{"formula": "Sr5In2", "sg": "Ibam, #72", "xc": "r2SCAN", "permittivity at 633 nm (ε1)": -5.2, "permittivity at 633 nm (ε2)": 14}
{"formula": "Cu2Au6Ge", "sg": "C2/m, #12", "xc": "r2SCAN", "reflectance (450 nm) [%]": 57, "reflectance (550 nm) [%]": 64, "reflectance (633 nm) [%]": 71, "reflectance (650 nm) [%]": 72}
{"formula": "BaYSe2", "sg": "R-3m, #166", "xc": "r²SCAN+rVV10", "field gradient Vzz (Se) [×10²¹ V/m²]": -0.94, "field gradient's asymmetry (Se)": 0.00}
{"formula": "C7H5F2NO", "sg": "P21/c, #14", "xc": "r²SCAN+rVV10", "electrons per atom (filled shells, N 2p)": 4.1, "band centre from the valence band top (filled shells, N 2p) [eV]": -5.06, "electrons per atom (filled shells, F 2p)": 5.3, "band centre from the valence band top (filled shells, F 2p) [eV]": -5.64}
{"formula": "BaThS3", "sg": "Pnma, #62", "xc": "r²SCAN+rVV10", "mean Bader basin volume (Ba) [Å³]": 25.7, "mean Bader basin volume (Th) [Å³]": 20.8, "mean Bader basin volume (S) [Å³]": 29.7}
{"formula": "ZrTi2SnC", "sg": "P4/mmm, #123", "case": "tin-119 Mössbauer spectra", "xc": "r2SCAN", "isomer shift against CaSnO3 or SnO2 (Sn) [mm/s]": 1.56, "quadrupole splitting (Sn) [mm/s]": -0.59, "field gradient Vzz (Sn) [×10²¹ V/m²]": 7.13, "field gradient's asymmetry (Sn)": 0.11}
{"formula": "HfCoNiPt", "sg": "Pmmm, #47", "xc": "r2SCAN", "permittivity at 633 nm (ε1)": 20, "permittivity at 633 nm (ε2)": 36}
{"formula": "Cs3AgSn2Cl9", "sg": "P-3m1", "xc": "r²SCAN+rVV10", "unscreened plasma energy of free electrons [eV]": 1.75, "least unscreened plasma energy over polarisations [eV]": 1.51, "lowest plasmon [eV]": 1.01, "interband onset [eV]": 1.87, "width of clear window above plasmon [eV]": 0.87, "sunlight absorbed by an opaque piece [%]": 85}
{"formula": "FePd12Ga3", "sg": "P4/mmm, #123", "xc": "r2SCAN", "mean Bader basin volume (Fe) [Å³]": 10.7, "mean Bader basin volume (Pd) [Å³]": 15.6, "mean Bader basin volume (Ga) [Å³]": 12.0}
{"formula": "Ca5Ir19P12", "sg": "P-62m", "xc": "r2SCAN", "shear modulus [GPa]": 77.6, "Young's modulus [GPa]": 208, "Poisson ratio": 0.34, "density [g/cm³]": 12.9, "hydrostatic bulk modulus [GPa]": 217, "universal anisotropy index": 0.05}
{"formula": "NiMn2Cl6", "sg": "C2/m", "xc": "r²SCAN+U+rVV10", "electron mass (along b) [m_e]": 2.5, "electron mass (at 2° from c) [m_e]": 30}
{"formula": "ZrRhPdCu", "sg": "Pmmm", "xc": "r2SCAN", "theoretical band gap [eV]": 0.0}
{"formula": "Ca7Sn2GeN2", "sg": "Cmmm, #65", "xc": "r2SCAN", "nearest neighbours (Ca–N) [Å]": 2.27, "nearest neighbours (Sn–Sn) [Å]": 3.12, "nearest neighbours (Ca–Ge) [Å]": 3.24}
{"formula": "RbKSnSe3", "sg": "P-1, #2", "xc": "r²SCAN+rVV10", "mean electron mass [m_e]": 0.47}
{"formula": "Mg6PdCd2", "sg": "P-62m, #189", "xc": "r2SCAN", "plasma frequency [eV]": 5.94, "rms Fermi velocity [×10⁵ m/s]": 9.29, "resistivity times mean free path [×10⁻¹⁶ Ω m²]": 13.8, "lowest plasma frequency [eV]": 5.59, "highest plasma frequency [eV]": 6.10, "resistivity times mean free path along best axis [×10⁻¹⁶ Ω m²]": 13.3}
{"formula": "ThPtSi", "sg": "I41md, #109", "xc": "r2SCAN", "mean Bader basin volume (Th) [Å³]": 21.8, "mean Bader basin volume (Pt) [Å³]": 25.6, "mean Bader basin volume (Si) [Å³]": 16.8}